Compound & Space group & Functional & Remark & Energy of mixing from Cd3ZnTe4 and Mg3ZnTe4 in the Cm structure [meV/atom] \\
\hline
MgCd2ZnTe4 & Cm & SCAN & doubtful: it includes the strain energy of another functional's geometry & 0.261 \\